Crystal & Case & Theory & Remark & Result \\
\hline
the reaction Si2H6* → 2 SiH3* on Si-terminated C54-TiSi2(111) precovered with 10.3 CH3 per nm² & 1.36 nm² cell & harmonic transition-state theory on rev-vdW-DF2 & this method missed its lab check on clean surfaces' barriers; the surface itself rearranges; the layer rearranges into a lower form than its reference; an adsorbed state may be short-lived; the layer has a lower arrangement that the search missed; the barrier may be too high, as the path starts above the reactants' lowest state; the program warned about an electronic state; counts from the reactant's rearranged layer; the top may be too high, as its layer is in a higher form than the reactant's; may include a further rebuilding of the surface; the barrier may be too low, as DFT didn't follow the whole path & log10 of the forward rate constant in s⁻¹ (200 °C) -20.8; log10 of the forward rate constant in s⁻¹ (300 °C) -14.4; log10 of the forward rate constant in s⁻¹ (400 °C) -9.9 \\
the reaction CH3CH(CH3)NH* → CH3CH(CH3)N* + H* on Al-terminated Ni2Al3(10-11) & - & harmonic transition-state theory on r²SCAN+rVV10//rev-vdW-DF2 & the same calculation in rev-vdW-DF2 missed its lab check on barriers & log10 of the forward rate constant in s⁻¹ (200 °C) -1.9; log10 of the forward rate constant in s⁻¹ (300 °C) 0.8; log10 of the forward rate constant in s⁻¹ (400 °C) 2.7; log10 of the backward rate constant in s⁻¹ (300 °C, per site at unit coverages) -1.0 \\
reaction Al(N(CH3)2)3* → Al(N(CH3)2)2* + N(CH3)2* on Al/Ni-terminated NiAl(110) precovered with 12.2 Al per nm² & surface cell area 1.64 nm² & harmonic transition-state theory on RPBE//rev-vdW-DF2 & may be too fast, as any rise to the separated fragments isn't counted & log10 of the forward rate constant in s⁻¹ (200 °C) 5.5; log10 of the forward rate constant in s⁻¹ (300 °C) 6.6; log10 of the forward rate constant in s⁻¹ (400 °C) 7.5; log10 of the reaction probability per collision from the gas (300 °C) -7.6 \\
loss of one H atom from adsorbed RhH(CO)4 to the Rh(111) surface, leaving Rh(CO)4* and H* & - & harmonic transition-state theory on RPBE//rev-vdW-DF2 & a bond is so stretched that an adsorbate may be little more than its pieces; it probably has a faster way to split & log10 of the forward rate constant in s⁻¹ (200 °C) 12.7; log10 of the forward rate constant in s⁻¹ (300 °C) 12.8; log10 of the forward rate constant in s⁻¹ (400 °C) 12.8 \\
the reaction SiH4* → SiH3* + H* on Ir(211) precovered with 14.6 F per nm² & 1.09 nm² cell & harmonic transition-state theory on r²SCAN+rVV10//rev-vdW-DF2 & the same calculation in rev-vdW-DF2 missed its lab check on clean surfaces' barriers; the layer rearranges into a lower form than its reference; it may split as it lands; the layer has a lower arrangement that the search missed; counts from the reactant's rearranged layer; the top may be too high, as its layer is in a higher form than the reactant's; the barrier may be too low, as DFT didn't follow the whole path & log10 of the forward rate constant in s⁻¹ (200 °C) 8.3; log10 of the forward rate constant in s⁻¹ (300 °C) 9.0; log10 of the forward rate constant in s⁻¹ (400 °C) 9.6 \\
MoO2I2* → MoO2I* + I* on Mo(321) precovered with 5.4 Al/nm² & surface cell area 1.11 nm² & harmonic transition-state theory on RPBE//rev-vdW-DF2 & it may split as it lands; may be too fast, as any rise to the separated fragments isn't counted & log10 of the forward rate constant in s⁻¹ (200 °C) 9.3; log10 of the forward rate constant in s⁻¹ (300 °C) 9.9; log10 of the forward rate constant in s⁻¹ (400 °C) 10.3 \\
surface reaction SiH4(a) → SiH3(a) + H(a) on the Si termination of NiSi2(111) in the presence of 15.6 preadsorbed Si atoms per nm² & surface cell area 1.15 nm² & harmonic transition-state theory on r²SCAN+rVV10//rev-vdW-DF2 & the same calculation in rev-vdW-DF2 missed its lab check on clean surfaces' barriers & log10 of the forward rate constant in s⁻¹ (200 °C) 3.0; log10 of the forward rate constant in s⁻¹ (300 °C) 4.4; log10 of the forward rate constant in s⁻¹ (400 °C) 5.5; log10 of the reaction probability per collision from the gas (300 °C) -7.7 \\
SiH3N(CH3)2* → N(CH3)2* + SiH3* over NiSi(111) terminated by Ni and Si, iPr-amd precoverage 1.3 nm⁻² & 1.54 nm² cell, iPr-amd: N,N'-diisopropylacetamidinate & harmonic transition-state theory on RPBE//rev-vdW-DF2 & an adsorbed state may be short-lived; only an estimate, as no saddle converged; may be too fast, as any rise to the separated fragments isn't counted; the reactant is unbound in this method, so this means little & log10 of the forward rate constant in s⁻¹ (200 °C) 11.3; log10 of the forward rate constant in s⁻¹ (300 °C) 11.6; log10 of the forward rate constant in s⁻¹ (400 °C) 11.8 \\